With r2SCAN ΔSCF on r2SCAN+rVV10 geometries, we obtain for a surface Zn atom (bonded to 3 O, and to Cl of the adsorbate; 1.3 Å below the adsorbate-free surface's top heavy atom) beside reacted SiCl4 (split into Cl3Si (on O) and Cl (on Zn)) on hydroxylated (0001) slab of wurtzite ZnO (bridging OH: 5.6 nm⁻²) (θ = 0.92 nm⁻²) (remark: its lab check passed, but had no case like this; the slab has an unscreened polarization field; other products may be lower) a final-state component of the Zn 2p3/2 CLS (referenced to the substrate line) of 0.04 eV.